DFT results

At the DFT (r2SCAN) level, 3C-silicon carbide in F-43m (remark: doubtful) shows an energy of mixing from C and Si in the Fd-3m structure of -361.6 meV/atom. At the DFT (r2SCAN) level, Si5C3 in P-43m (remark: doubtful: it includes the strain energy of another functional's geometry) shows an energy of mixing from C and Si in the Fd-3m structure of 154.7 meV/atom.